PBEsol-1/2 predicts that cubic Na3SbSe4 (I-43m) has an E_g (PBEsol-1/2) of 1.62 eV.